{"compound": "amorphous In-Ga oxide (In:Ga = 1:1)", "system": "O atom (bonded to 2 In and 2 Ga; 2.60 Å from the defect) at interstitial H (charge -1; as H on metal; nearest metals Ga at 1.6 Å, In at 1.8 Å, Ga at 3.3 Å, In at 3.3 Å and In at 3.5 Å)", "method": "r2SCAN", "remark": "not checked against measurements; a learned potential made the glass; usually not the lowest form at this charge; includes a lasting rearrangement of the glass; without the cell's charged background, about 0.2 eV higher per unit of positive charge; with the core hole its sign may differ", "initial-state chemical shift of the O 1s binding energy from its mean in the defect-free film [eV]": 0.01, "ΔEB(O 1s, initial state) with respect to the same site in the defect-free cell [eV]": 0.08}
{"compound": "amorphous In-Ga-Zn-O (In:Ga:Zn = 5:1:6)", "system": "O atom (bonded to 1 In and 3 Zn; 3.87 Å from the defect) at interstitial H (charge +1; as a hydroxyl; nearest metals Zn at 2.4 Å, Zn at 2.4 Å, In at 2.5 Å, Zn at 2.8 Å and In at 2.9 Å)", "method": "r2SCAN", "remark": "not checked against measurements; a learned potential made the glass; without the cell's charged background, about 0.2 eV higher per unit of positive charge; with the core hole its sign may differ", "initial-state chemical shift of the O 1s binding energy from its mean in the defect-free film [eV]": 0.32, "ΔEB(O 1s, initial state) with respect to the same site in the defect-free cell [eV]": 0.03}